Calculated properties

Formula & Space group & System & Method & Remark & Result \\
\hline
Si vacancy near the interface of SiO2 on 4H-SiC(11-20) & - & 5.3 Å into the 4H-SiC from interface 2, at a site bonded to 4 C & DFT-HSE06 & one site in one model; the defect moves or rebonds away from this site; this method missed its lab check & isotropic hyperfine constant a$_{iso}$ for C$\bar{1}$3 on the atom carrying the most spin, charge state +1 125.6 MHz \\
HBr-covered Si(100), 1.7 molecules/nm² adsorbed on the clean p(2×2) buckled-dimer reconstruction & - & 1.18 nm² cell & r²SCAN+rVV10 & from a provisional projection & mean ICOHP of the intact Si–Si back bonds before modification, for surface Si bonded to 1 Br of the added atoms -5.42 eV; mean ICOHP of the intact Si–Si back bonds after modification, for surface Si bonded to 1 added Br -5.30 eV \\
the aqueous conversion of [Ca(C2H4NO2)(H2O)5]⁺ (pentagonal bipyramidal, singlet, ligand bound by 2 carboxyl O) to [Ca(C2H4NO2)(H2O)6]⁺ (capped trigonal prismatic, singlet, ligand bound by 1 carboxyl O) & - & balanced by liquid water; ligand, in any protonation state: glycinate & ωB97M-V/SMD//B3LYP-D4 with 12 explicit outer waters and a learned potential's vibrations & not checked against measurements; unsure by about 10 kJ/mol & ΔG°(25 °C) 7.0 kJ mol⁻¹ \\
Ta$_2$C & P$\bar{3}$m1, trigonal & Al in solid solution, rich limits set by the pure elements or spontaneous vacancies, ignoring other compounds & RPBE on r²SCAN geometries & the same calculation in r2SCAN missed its lab check & Q (V_Ta mechanism, equilibrium, Ta-rich, from the most stable site) 7.91 eV; equilibrium E$_a$ for Ta-vacancy-assisted diffusion from the ground-state site, C-rich 6.92 eV \\
normal O site near the interface of an amorphous SiO$_2$ film on amorphous InGaZnO$_4$ & - & 6.3 Å into the amorphous InGaZnO4 from interface 2, total charge +1, reaction: O-H → H on another O, sought towards the channel's middle & DFT-r2SCAN & one path at one site in one model; the end is hardly a minimum; only H's modes are counted; not checked against measurements & ΔE$_{ZPE}$‡ (forward, H) -0.143 eV; ZPE correction to the forward barrier (D) -0.101 eV; zero-point correction to the reverse barrier with hydrogen -0.111 eV; zero-point vibrational energy correction to the reverse activation barrier, deuterium isotope -0.078 eV; ZPE correction to the reaction energy (H) -0.032 eV; ΔE$_{ZPE}$ (reaction, D) -0.023 eV \\
amorphous In-Ga-Zn oxide (In:Ga:Zn = 2:1:1) & - & O atom (bonded to 2 In and 2 Zn; 2.39 Å from the defect) at an O vacancy (charge 0; the missing O was bonded to 2 In, 1 Ga and 1 Zn; nearest metals Zn at 1.4 Å, In at 2.3 Å, In at 2.4 Å, Ga at 2.4 Å and Zn at 3.5 Å) & DFT-r2SCAN & such values missed their lab check; a learned potential made the glass; it may ionize in a larger cell & ¹⁷O quadrupole coupling constant (C_Q) -2.39 MHz; quadrupolar asymmetry 0.33 \\
dissociative attachment process e + TiOBr → O⁻ + TiBr in the gas phase & - & - & r²SCAN-D4//ωB97X-D3(BJ) & not checked against measurements & minimum energy thermochemically required for the reaction at 0 K 5.59 eV \\
CHCHCHCHCH adsorbed on Al-terminated θ-CuAl2(001) & - & - & optB88-vdW//rev-vdW-DF2 & the same calculation in rev-vdW-DF2 missed its lab check & reaction energy of formation from gaseous CH$_4$ and gaseous H$_2$ 4.92 eV \\
amorphous SiO$_2$ film surface with an areal OH density of 4.1/nm² & - & reaction O-H* + Ru(EtCp)2 → O-Ru(EtCp)* + EtCpH (Ru(EtCp)2 = bis(ethylcyclopentadienyl)ruthenium) at a full inhibitor layer of dichlorodimethylsilane (bound by SiMe2Cl2 + H* → SiC2H6Cl* + HCl; 2.8 per nm²), less one molecule per cell,, 1.45 nm² cell, gas at 10 Pa & transition-state theory on optB88-vdW//r²SCAN+rVV10 & not checked against measurements; one patch of a glass that a learned potential made; the slab has a lower form; with estimated vibrations & log10(r$_{net}$ / s⁻¹) per site at 150 °C, competing reactions neglected -19.5; log10(r$_{net}$ / s⁻¹) per site at 250 °C, competing reactions neglected -16.4; log10(r$_{net}$ / s⁻¹) per site at 350 °C, competing reactions neglected -14.3 \\
AsH$_3$ on unpassivated, bare W(110) & - & coverage 0.88 per nm², reacted: split into As (on W) and 3 × H (on W), 3 As-H bonds opened & rev-vdW-DF2 & the same calculation in r2SCAN+rVV10 missed its lab check; other products may be lower & reactive adsorption energy from the gas (negative if exothermic) -5.05 eV \\
low-density amorphous structure of InGaZnO$_4$ at 5.24 grams per cubic centimetre & - & Zn atom (bonded to 4 O; 3.74 Å from the defect) at an O vacancy holding one H (charge +1; as H on metal; the missing O was bonded to 1 In, 1 Ga and 1 Zn; nearest metals In at 2.1 Å, Zn at 2.4 Å, Ga at 3.3 Å, In at 3.5 Å and Zn at 3.7 Å) & HSE06 on r²SCAN geometries & such values missed their lab check; a learned potential made the glass; includes a lasting rearrangement of the glass; the sign means little, as η is near 1 & ⁶⁷Zn quadrupolar coupling constant C_Q -18.7 MHz \\
Al$_3$Nb & I4/mmm, tetragonal & aluminum vacancy, the 2b Al site, D022 structure & DFT-r2SCAN & - & ΔV$_{rel}$, 256-site supercell -2.2 Å³; d$_{min}$(vacancy–Nb) 2.76 Å \\
clean (110) surface of InP following HBr adsorption to a coverage of 8.2 molecules/nm² & - & 1.47 nm² cell & rev-vdW-DF2//r²SCAN+rVV10 & a rebuilt layer, which a real surface needn't reach; r2SCAN+rVV10 missed its lab check on level shifts & shift of the vacuum level from the unmodified surface, relative to the potential deep in the slab 0.32 eV \\
amorphous Si3N4 with 4.3 F and 4.3 NH per nm² & - & etch step (*N)3SiF + HF(g) + NH3(g) → (*N)2SiF2 + *NH + NH3(g) (HF breaking the Si-N back bond, with NH3 as the proton's relay), at the Si that starts bonded to F at 1.58, N at 1.73, N at 1.77 and N at 1.80 Å, whose 1.80 Å bond breaks, 1.16 nm² cell & r²SCAN+rVV10 & one patch of a glass that a learned potential made; one site of one small amorphous model; the surface is metastable, as it has a lower form & E$_{HOMO}$ (slab, before reaction, vs. vacuum) -6.24 eV; vacuum-referenced lowest unoccupied eigenvalue of the slab prior to the step -2.20 eV \\
rocksalt-structured Ga$_{0.75}$Sc$_{0.25}$N with substitutional Lu at a cation fraction of 12.5% & - & stress-free, one quasi-random Ga30Sc12Lu6N48 cell & DFT (LDA) & the same calculation in r2SCAN+rVV10 missed its lab check & total energy difference with respect to the wurtzite phase 301.1 meV per formula unit \\
4H-SiC & P63mc & P on C's site, 4H polytype, charge +1, on the C site with 4 Si at 1.89 Å, atom: Si with 3 C at 1.85 Å and 1 P at 2.15 Å, 2.1 Å from the defect & DFT-r2SCAN & - & net Bader charge on Si in the ground state 2.69 e; shift in the QTAIM atomic charge of Si from its value in the defect-free crystal -0.05 e \\
amorphous InGaZnO_x (In/Ga/Zn molar ratio 1/1/4) & - & Zn atom (bonded to 4 O; 3.38 Å from the defect) at an O vacancy holding one H (charge -1; as H on metal; the missing O was bonded to 1 Ga and 2 Zn; nearest metals Zn at 1.6 Å, Zn at 1.7 Å, Zn at 2.1 Å, Zn at 2.2 Å and Zn at 3.3 Å) & HSE06 on r²SCAN geometries & such values missed their lab check; a learned potential made the glass; it may ionize in a larger cell; metals trap two of the electrons, and in HSE06 such forms are almost never as stable as charge +1; includes a lasting rearrangement of the glass & ⁶⁷Zn quadrupolar coupling constant C_Q 18.6 MHz \\
Br⁻ formation from gaseous GeBrI$_2$ by electron-induced ion-pair dissociation, leaving GeI$_2$⁺ & - & - & PBE0-D3(BJ)//ωB97X-D3(BJ) & not checked against measurements & minimum energy thermochemically required for the reaction at 0 K 7.38 eV \\
beta-Ga$_2$O$_3$ & - & substitutional carbon impurity at the oxygen site, on the O site with 3 Ga neighbours at a mean 1.87 Å, net spin 1 μB at charge +1 and 0 μB at charge 0 & DFT-HSE06 & one charge is never the lowest (negative U); the host also self-traps holes; from an extrapolated curve; such barriers missed their lab check, and real ones can be far lower & classical hole trapping barrier from configuration-coordinate potential energy curves, defect charge 0 before capture 0.12 eV \\
amorphous Ta2O5 with 4.7 OH per nm² & - & reaction Ru(tmm)(CO)3 → Ru(tmm)(CO)2* + CO (Ru(tmm)(CO)3 = tricarbonyl(trimethylenemethane)ruthenium) at a full inhibitor layer of ethanol (bound by EtOH + OH* → C2H5O* + H2O; 4.7 per nm²), less one molecule per cell,, 1.27 nm² cell & optB88-vdW//r²SCAN+rVV10 & not checked against measurements; one patch of a glass that a learned potential made; the slab has a lower form & reaction energy with the products still adsorbed, referenced to the separated reactants 1.05 eV; reaction energy from the separated reactants to the separated products 1.19 eV \\
gaseous Ru(C2Me2)(CO)4⁺ & - & doublet, cation of: (2-butyne)tetracarbonylruthenium & ωB97X-D3(BJ) & - & ZPE 3.312 eV \\
8-formula-unit anatase TiO$_2$ cell containing 1 substitutional Ca_Ti and 2 interstitial H_i & - & lowest arrangement found, stress-free, space group P1, the ideal anatase cell's axes a ≤ b, single domain at 0 K and fixed strain & r²SCAN+rVV10 with PBEsol's Born charges and ε∞ & this method missed its lab check; the cell is polar, so this may be a frozen ferroelectric's response & smallest principal static dielectric constant ε$_s$,min 21.9; middle principal value of the diagonalised static permittivity tensor 35.3; static relative permittivity ε$_r$ (maximum principal value) 43.1 \\
bare Cu2O(111) & - & ordered monolayer of the sulfonic acid C10H5F17O3S (R-SO3H → RSO3* + H*, R = 1H,1H,2H,2H-perfluorodecyl, H* on a surface anion), 3.23 molecules per nm², 1 per cell & rev-vdW-DF2 & this kind of calculation missed its lab check; a non-stoichiometric surface may be more stable; includes a rearrangement of the surface & film thickness from the topmost atom of the uncoated substrate to the topmost atom of the monolayer, ignoring hydrogen 13.5 Å \\
tetragonal (P42/nmc) phase of Hf$_{0.5}$Zr$_{0.5}$O$_2$ doped with Sm on 12.5% of cation sites, with 3.12% of the O sites vacant for charge compensation & - & stress-free, one quasi-random Hf14Zr14Sm4O62 cell & HSE06 on r²SCAN+rVV10 geometries & the same calculation in r2SCAN+rVV10 missed its lab check; the polar phase is strongly distorted; the tetragonal cell is distorted, and is tetragonal only on average; nearer to cubic than to tetragonal & energy relative to the polar orthorhombic Pca2_1 phase -21.8 meV per formula unit \\
clean Ru(0001) surface & - & reaction [C5H14NSi]* + HfI4 → I* + [C5H14NSi]HfI3* at a full inhibitor layer of (dimethylamino)trimethylsilane (bound by SiMe3(NMe2) → SiC5H14N* + ½ H2; 1.9 per nm²), 1.57 nm² cell & optB88-vdW//r²SCAN+rVV10 & not checked against measurements & reaction energy with the products still adsorbed, referenced to the separated reactants -0.83 eV \\
amorphous In-Ga-Zn oxide (In:Ga:Zn = 3:1:2) & - & Zn atom (neighbours O at 1.93, 1.97 and 1.98 Å; nearest metal In at 3.01 Å; 1.7 Å from the defect) at an O vacancy (charge +1; the missing O was bonded to 3 In and 1 Zn; nearest metals Zn at 1.7 Å, In at 2.1 Å, In at 2.4 Å, In at 2.7 Å and In at 3.4 Å) & HSE06 on r²SCAN geometries & not checked against measurements; a learned potential made the glass; it may ionize in a larger cell; the isotropic part lacks core polarization; this form is never the stable one in HSE06 & ⁶⁷Zn isotropic hf coupling 85.6 MHz; principal ⁶⁷Zn hyperfine coupling constant of smallest magnitude 79.4 MHz; intermediate-magnitude principal value of the ⁶⁷Zn hyperfine tensor 79.9 MHz; ⁶⁷Zn hyperfine tensor eigenvalue of greatest magnitude 97.5 MHz \\
chlorine-terminated m-HfO$_2$($\bar{1}$11) with a Cl surface density of 9.2 nm⁻² & - & reaction HfI* + Cl* + HI(g) → HfI2* + HCl(g) at a top Hf atom (originally bonded to 4 O and 3 Cl), 1.31 nm² cell & ωB97M-V//r²SCAN+rVV10 & not checked against measurements; includes the strain of a crowded layer; may include a rearrangement of the surface & energy of reaction for ligand uptake 0.18 eV \\
amorphous InGaZnO_x (In/Ga/Zn molar ratio 1/3/6) & - & Zn atom (bonded to 4 O; 3.94 Å from the defect) at an O vacancy (charge 0; the missing O was bonded to 2 Ga and 1 Zn; nearest metals Ga at 1.3 Å, Ga at 1.3 Å, Zn at 3.0 Å, Zn at 3.0 Å and Zn at 3.5 Å) & LAK on r²SCAN geometries & such values missed their lab check; a learned potential made the glass; includes a lasting rearrangement of the glass & ⁶⁷Zn quadrupolar coupling constant C_Q 28.4 MHz \\
an isolated pair of neutral C and Sn atoms & - & lowest electronic state found, positive if the Sn end is positive & scalar-relativistic r²SCAN & - & dipole moment function μ(R) at R = 1 Å 1.01 D; dipole moment function μ(R) at R = 1.1 Å 1.45 D; dipole moment function μ(R) at R = 1.2 Å 1.77 D; dipole moment function μ(R) at R = 1.3 Å 2.02 D; dipole moment function μ(R) at R = 1.4 Å 2.23 D; dipole moment function μ(R) at R = 1.5 Å 2.44 D \\
one Ca atom on a perfect, vacancy-free 1H-MoS$_2$ ML sheet (freestanding) & - & where it lands & r²SCAN+rVV10 & - & Ca Bader charge 1.26 e; nearest-neighbour Ca–S distance 2.71 Å; nearest-neighbour Ca–Mo distance 3.48 Å \\
amorphous InGaZnO_x (In/Ga/Zn molar ratio 4/2/3) & - & O atom (neighbours Ga at 2.05 Å (which has 5 O), In at 2.08 Å (5 O), In at 2.14 Å (4 O); 2.84 Å from the defect) at an O vacancy (charge +1; the missing O was bonded to 3 In; nearest metals In at 1.9 Å, In at 2.2 Å, In at 2.3 Å, Ga at 3.0 Å and Zn at 3.1 Å) & HSE06 on r²SCAN geometries & not checked against measurements; a learned potential made the glass; it may ionize in a larger cell; this form is never the stable one in HSE06 & A$_{iso}$(¹⁷O) -48.8 MHz; principal ¹⁷O hyperfine coupling constant of smallest magnitude -38.2 MHz; principal ¹⁷O HFCC (middle in magnitude) -38.5 MHz; largest-magnitude principal component of the oxygen-17 hyperfine interaction -69.7 MHz \\
GaAs & - & gallium vacancy, net spin 3 μB at charge 0 and 2 μB at charge -1 & HISS & the spin is unsure; such barriers missed their lab check, and real ones can be far lower & Marcus barrier for electron capture in charge state 0 0.86 eV; non-radiative hole-capture barrier by Marcus theory, starting from charge state -1 0.01 eV \\